{"formula": "4H-Ag", "sg": "P63/mmc", "case": "r2SCAN structure", "xc": "LAK", "resistivity–mean free path product for transport along a, constant-λ approximation [×10⁻¹⁶ Ω m²]": 8.48, "(ρ₀λ)_c, constant mean free path [×10⁻¹⁶ Ω m²]": 8.80, "ρλ product (constant mean free path, from the direction-averaged conductivity) [×10⁻¹⁶ Ω m²]": 8.58}
{"formula": "product complex of the gas-phase ligand exchange Ru(acac)2(CO)2 + SiH2Cl2 → Ru(acac)Cl(CO)2 + SiH2ClOC(CH3)(CHC(CH3)(O))", "case": "singlet; acac: acetylacetonate", "xc": "ωB97X-D3(BJ)", "silicon–oxygen distance for the bond that the reaction forms [angstrom]": 1.72, "MBO of the Si–O bond that forms in the reaction": 1.59}
{"formula": "PbCuY", "sg": "P63mc, #186", "case": "r2SCAN-optimized geometry", "xc": "HSE06", "ballistic-limit conductance per cross-sectional area, current crossing the (0001) plane [×10¹⁵ S/m²]": 0.0666, "ballistic-limit conductance per cross-sectional area, current crossing the (10-10) plane [×10¹⁵ S/m²]": 0.109, "ballistic-limit conductance per cross-sectional area, current crossing the (11-20) plane [×10¹⁵ S/m²]": 0.113, "ballistic-limit conductance per cross-sectional area, current crossing the (10-11) plane [×10¹⁵ S/m²]": 0.103}
{"formula": "amorphous Ga2O3", "case": "Ga atom (bonded to 4 O; 2.76 Å from the defect) at an O vacancy holding two H (charge +2; as one H on metal and a hydroxyl; the missing O was bonded to 3 Ga; nearest metals Ga at 1.8 Å, Ga at 1.9 Å, Ga at 2.2 Å, Ga at 2.8 Å and Ga at 2.9 Å)", "xc": "r²SCAN", "remark": "such values missed their lab check; a learned potential made the glass; the sign means little, as η is near 1", "⁷¹Ga quadrupole coupling constant (C_Q) [MHz]": 22.4, "EFG asymmetry parameter η": 0.90}
{"formula": "bare Si(001) slab with the (2×1) reconstruction", "case": "band of the wag of SiH2 bonded to C and Ge (mixed with the rock of CH3 bonded to Si; one mode per cell) at the reacting site after the step SiH3CH3(g) → SiH2CH3* + H* (at neighbouring atoms of two dimers in one row (bare Ge and bare Ge)), cell area 2.4 nm²", "xc": "r2SCAN+rVV10", "remark": "the product may have lower forms", "harmonic normal-mode frequency [cm⁻¹]": 667, "harmonic frequency of the deuterated isotopologue (D replacing H) [cm⁻¹]": 491}
{"formula": "the aqueous cleavage of the Si-O bond of Si(NHSiH3)2(OH)-OSiH3 (a cluster model of silicon oxynitride) by H3PO4", "case": "3 further explicit waters, etchant at 1 mol/L, associative path", "xc": "ωB97M-V/SMD//B3LYP-D4", "remark": "this method missed its lab check", "electronic energy ΔE of the third reaction intermediate (adduct) measured from the separated reactants [kJ/mol]": -86.0, "electronic energy of the fourth transition state relative to the separated reactants (2 H transfers) [kJ/mol]": -65.2, "ΔE_elec of adduct IM4 relative to the isolated reactants [kJ/mol]": -86.5, "electronic energy of the fifth transition state relative to the separated reactants (Si-O breaks and H transfer) [kJ/mol]": -37.2, "electronic energy of the post-reactive complex measured from the reactants at infinite separation [kJ/mol]": -69.2}
{"formula": "Ru substituting for one Ni atom at a depth of 3.8 Å in Si-terminated NiSi2(111)", "xc": "RPBE on rescaled rev-vdW-DF2 geometries", "remark": "the same calculation in rev-vdW-DF2 missed its lab check on pure metals", "E_f(Ru_Ni) vs. solid Ru and FM bulk Ni [eV]": -0.38}
{"formula": "platinum", "sg": "Fm-3m, #225", "case": "unsupported (100) film with a thickness of 0.78 nm, made, 4-layer slab", "xc": "PBEsol", "remark": "this method missed its lab check on elements' work functions", "electron work function [eV]": 5.77}
{"formula": "gaseous SiH(CF3)", "case": "name: hydrido(trifluoromethyl)silicon", "xc": "binary-encounter-Bethe (BEB) theory on Hartree-Fock orbitals with an ωB97M-V threshold", "remark": "not checked against measurements", "total electron-impact ionization cross section at 100 eV [Å²]": 7.52, "total electron-impact ionization cross section at 200 eV [Å²]": 6.52, "total electron-impact ionization cross section at 500 eV [Å²]": 4.14, "total electron-impact ionization cross section at 1000 eV [Å²]": 2.60}
{"formula": "amorphous silicon oxycarbide with 9% C and no H (modelled as Si42C10O64)", "case": "one HF molecule, at one cell's bottleneck, in a ring of 8 Si, 2 C and 6 O atoms, centred 1.92 Å from the nearest atom of the undisturbed glass, closest contact H to O 1.54 Å, at the transition state", "xc": "r2SCAN+rVV10", "remark": "the glass is a bond-switching model; for the intact gas, which may also react with the glass", "q_Bader(molecule) [e]": -0.04, "molecular bond length [angstrom]": 0.973, "maximum atomic displacement of the glass [angstrom]": 0.37, "strain energy E_strain of the host glass [eV]": 0.84}
{"formula": "isolated system of one neutral tellurium atom and one neutral lanthanum atom", "case": "lowest-energy electronic solution found", "xc": "scalar-relativistic r2SCAN", "HOMO eigenvalue at an interatomic distance of 0.8 Å [eV]": -3.84, "HOMO eigenvalue at an interatomic distance of 0.9 Å [eV]": -3.65, "HOMO eigenvalue at an interatomic distance of 1 Å [eV]": -3.16, "HOMO eigenvalue at an interatomic distance of 1.1 Å [eV]": -2.92, "HOMO eigenvalue at an interatomic distance of 1.2 Å [eV]": -2.16, "HOMO eigenvalue at an interatomic distance of 1.3 Å [eV]": -2.81}
{"formula": "Ruddlesden-Popper Sr3Ti2O7 supercell (2 f.u.) containing 2 K on the Sr sublattice and 2 Ta on the Ti sublattice", "case": "lowest arrangement found, stress-free, space group C2, the ideal Ruddlesden-Popper cell's axes a ≤ b, single domain at 0 K and fixed strain", "xc": "LDA", "remark": "the same calculation in r2SCAN+rVV10 missed its lab check", "εr along a between E = −1 and +1 MV/cm": 81.4, "induced dipole moment per unit volume along a at 1 MV/cm [μC cm⁻²]": 7.12, "volumetric energy density on charging to 1 MV cm⁻¹ along a [J/cm³]": 3.32}
{"formula": "gas-phase reaction MoO2Br2 + SiH3OH → MoO2(OSiH3)Br + HBr", "case": "second reactant: a molecular model of a lone silanol, in its smallest model; surface modeled: silica", "xc": "ωB97X-D3(BJ)", "activation entropy at 298 K and 1 bar relative to the separated reactants on the singlet surface [J/(mol K)]": -163.2, "ZPE correction to the singlet barrier height measured from the isolated reactants [kJ/mol]": -9.7}
{"formula": "gaseous AlMe(iBu)⁺", "case": "singlet, cation of: isobutyl(methyl)aluminium", "xc": "ωB97X-D3(BJ)", "ZPE [eV]": 4.285}
{"formula": "wurtzite GaN", "sg": "P63mc", "case": "interstitial Ru, net spin 1 μB at charge +1 and 0 μB at charge 0, in a metastable form at charge 0", "xc": "HSE06", "remark": "one charge is never the lowest (negative U); one charge would lose its carrier to a band", "donor level (0/+) above Ev [eV]": 3.24, "donor level (0/+) below Ec [eV]": -0.02}
{"formula": "surface reaction Al(acac)(CH3)(ads) → Al(CH3)(ads) + acac(ads) on Al3Sc(111) with Al/Sc termination", "case": "acac: acetylacetonate", "xc": "r2SCAN+rVV10//rev-vdW-DF2", "remark": "this method puts whole depositions too far uphill", "ΔE_rxn (species adsorbed separately) [eV]": 0.09}
{"formula": "In-Ga-Zn oxide (amorphous, 4:1:1 metal atomic ratio)", "case": "In atom (bonded to 6 O; 2.85 Å from the defect) at interstitial H (charge -1; as a hydroxyl; nearest metals In at 2.4 Å, Zn at 2.5 Å, In at 2.5 Å, In at 2.8 Å and In at 2.9 Å)", "xc": "r²SCAN", "remark": "such values missed their lab check, which had only other elements; a learned potential made the glass; metals trap two of the electrons, and in HSE06 such forms are almost never as stable as charge +1; includes a lasting rearrangement of the glass", "¹¹⁵In quadrupolar coupling constant C_Q [MHz]": -257, "EFG asymmetry parameter η": 0.83}
{"formula": "intermediate in the aqueous cleavage of the Si-O bond of Si(CH3)2(OH)-OSiH3 (a cluster model of a low-k organosilicate) by F⁻", "case": "3 further explicit waters, etchant at 1 mol/L, associative path; at this point: adduct", "xc": "ωB97M-V/SMD//B3LYP-D4", "Wiberg bond index (WBI) for the Si-O bond to the departing group": 0.47, "intrinsic atomic orbital (IAO) charge on the Si center [e]": 1.69, "q_IAO(leaving O) [e]": -1.03, "WBI of the newly formed Si–F bond": 0.41}
{"formula": "the reaction Ta(NH2)I4* → Ta(HI)(NH)I3* on N-terminated ε-TaN(10-11)", "xc": "harmonic transition-state theory on r2SCAN+rVV10//rev-vdW-DF2", "remark": "the same calculation in rev-vdW-DF2 missed its lab check on barriers; the barrier may be far too high, as the path may not begin at the reactant's lowest pose; only an estimate, as no saddle converged; a reactant or product has no intact minimum", "log10 kf(200 °C) in s⁻¹": -19.9, "log10 kf(300 °C) in s⁻¹": -13.9, "log10 kf(400 °C) in s⁻¹": -9.7}
{"formula": "gaseous Se(NEtMe)2", "xc": "PBE0-D3(BJ)", "Se-N bond length (central atom to ligand) [angstrom]": 1.828, "IAO partial charge of the central Se atom [e]": 0.43, "QTAIM atomic charge q(Se) at the central atom [e]": 0.74}
{"formula": "interstitial H in a non-crystalline In-Ga-Zn mixed oxide (In:Ga:Zn = 1:3:6 by moles of metal)", "case": "q = -1, hydroxyl site: O coordinated by Zn (1.90 Å), Zn (2.21 Å), In (2.30 Å), next O 1.56 Å away from H", "xc": "r²SCAN", "remark": "a learned potential made the glass; this method's wavenumbers just missed their lab check", "harmonic wavenumber of the O–H stretching mode [cm⁻¹]": 2997, "r(O–H) [angstrom]": 0.997, "QB(H) [e]": 0.62}
{"formula": "CH3C* dissociation to CH2C* + H* on the NiSi(111) surface exposing both Ni and Si", "xc": "harmonic transition-state theory on optB88-vdW//rev-vdW-DF2", "remark": "the same calculation in rev-vdW-DF2 missed its lab check on barriers", "log10 kf(200 °C) in s⁻¹": 4.2, "log10 kf(300 °C) in s⁻¹": 5.6, "log10 kf(400 °C) in s⁻¹": 6.7, "log10 of the reverse rate constant in s⁻¹ at 300 °C, per site at unit coverages": 3.4}
{"formula": "bare Cu(111)", "case": "reaction [CH3O3S]* + HfCp(NMe2)3 → NMe2* + [CH3O3S]Hf(C5H5)(NMe2)2* (HfCp(NMe2)3 = (cyclopentadienyl)tris(dimethylamido)hafnium) at a full inhibitor layer of methanesulfonic acid (bound by MeSO3H → CH3SO3* + ½ H2; 5.4 per nm²), less one molecule per cell,, 1.48 nm² cell", "xc": "optB88-vdW//r2SCAN+rVV10", "remark": "not checked against measurements; the reference layer relaxed to a lower form", "reaction energy with the products still adsorbed, referenced to the separated reactants [eV]": -0.71}
{"formula": "wurtzite indium mononitride", "sg": "P63mc, #186", "case": "point defect O_N, defect charge of +1", "xc": "r²SCAN", "O–In interatomic distance (4 closest In neighbours) [angstrom]": 2.24, "O–In stretching force constant for the 4 nearest In neighbors [eV/Å²]": 2.9}